| compound | space group | system | functional | remark | result | experimental value |
|---|---|---|---|---|---|---|
| MgHgS2 | Pmc21 | - | GGA-PBEsol | - | volume 23.9 Å³ per atom | - |
| La3C | R-3m | with the lattice vectors of Y3C | r²SCAN | - | theoretical band gap 0.00 eV | - |
| RbKBaSrCl6 | R3 | - | PET-OMAD-S+D3(BJ) (machine-learned potential) | - | elastic constant C44 14.15 GPa; Poisson's ratio (Hill average) 0.315; longitudinal speed of sound in a polycrystal 3.515 km/s; transverse speed of sound in a polycrystal 1.827 km/s; elastic Debye temperature 188.9 K | - |
| Al4GaNAs4 | I-4 | - | GGA-PBEsol | doubtful | mean electron mass 0.30 electron masses | - |
| Cd3ZnS3Te | P3m1 | -1.5% biaxial strain parallel to (0001) | r²SCAN | - | strain normal to the (0001) plane 1.154 % | - |
| ZnZrO3 | Pnma | - | DFT-LDA | - | hole mass (harmonic mean over directions) 0.979 m_e | - |
| Ti4C3O | Cmmm | - | r²SCAN | - | density of states within about 0.2 eV of the Fermi level 0.309 states/eV per atom | - |
| TiP2S6 | R3 | - | PET-OMAD-S+D3(BJ) (machine-learned potential) | - | elastic constant C44 16.42 GPa; Poisson's ratio (Hill average) 0.157 | - |
| rock-salt ScS | Fm-3m | -2.25% uniaxial strain along [001] | r²SCAN | - | density 3.687 g/cm³; mean distance to the nearest neighbour 2.546 Å; shortest distance from Sc to its first shell of neighbours 2.546 Å; longest distance from Sc to its first shell of neighbours 2.610 Å; mean transverse strain 0.225 % | unstrained ScS (Fm-3m): density 3.59 g/cm³ (pycnometry) |
| YIn2S3 | P-3m1 | - | WC | - | density of states within about 0.2 eV of the Fermi level 0.377 states/eV per atom; shear modulus (Hill average) 24.27 GPa; Young's modulus (Hill average) 63.00 GPa; elastic constant C11 81.77 GPa; elastic constant C12 27.57 GPa; elastic constant C13 39.71 GPa | - |
| Sr3CaSe8 | P2 | - | SCAN | doubtful: it includes the strain energy of another functional's geometry | energy of mixing from SrSe2 and CaSe2 in the C2/c structure 3.768 meV/atom | - |
| NaAg2BiBr3Cl3 | P1 | - | r²SCAN | - | density 4.667 g/cm³; mean distance to the nearest neighbour 2.717 Å; lattice constant a 7.005 Å; lattice constant b 7.182 Å; lattice constant c 7.568 Å; mean distance from Br to its 4 nearest neighbours 2.902 Å | - |
| Co2AlGe2 | P-3m1 | - | DFT-LDA | - | bulk modulus 166 GPa | - |
| MoPt | Pmma | shear strain of +1.2% between the [010] and [001] directions | HSE | without LO-TO splitting | top optical phonon 230 cm⁻¹ | - |
| FrRb3TeSe | I212121 | - | r²SCAN | - | density 3.765 g/cm³; mean distance to the nearest neighbour 3.600 Å; lattice constant a 8.471 Å; lattice constant b 8.477 Å; lattice constant c 16.85 Å; mean distance from Te to its 8 nearest neighbours 3.733 Å | - |
| L12 Ni3Co | Pm-3m | +1.6% biaxial strain parallel to (001) | HSE | doubtful: the cells may be in different spin or electronic states, so their differences needn't come from the stated change | lowest optical phonon at the zone centre (negative if imaginary) 200.5 cm⁻¹ | - |
| Al3BN4 | P-43m | at p = 4.5 GPa | RS-DDH | - | theoretical band gap 5.17 eV | - |
| BeZnSe2 | I-42d | - | r²SCAN | - | volume 19.8 Å³ per atom | - |
| GeSiCSn | P3m1 | at p = 5 GPa | MS-B86bl | - | density of states within about 0.2 eV of the Fermi level 0.038 states/eV per atom | - |
| Mg2Nb2Se7 | C2/m | - | MS1 | - | mean electron mass 0.31 electron masses | - |
| PtCdF6 | R-3 | - | DFT-LDA | - | lowest optical phonon at the zone centre (negative if imaginary) 117.9 cm⁻¹; mean electronic relative permittivity 3.219; long-wavelength refractive index (mean over directions) 1.794; birefringence (extraordinary less ordinary index) 0.056 | - |
| AcScTeO6 | P312 | -1% strain applied along the [0001] axis | GGA-PBEsol | without LO-TO splitting | top optical phonon 681 cm⁻¹ | - |
| MnAl | Pm-3m | - | optB88-vdW+SOC | - | density of states within about 0.2 eV of the Fermi level 1.165 states/eV per atom; largest spin moment on one atom 1.946 μB; largest orbital moment on one atom, in size 0.044 μB | MnAl (τ, P4/mmm): ordered moment 1.94 μB (for Mn) |
| Na2K3Br5 | C2/m | - | r²SCAN | - | density 2.916 g/cm³; mean distance to the nearest neighbour 3.105 Å; lattice constant a 14.86 Å; lattice constant b 4.491 Å; lattice constant c 11.06 Å; β of the conventional cell 119.8 ° | - |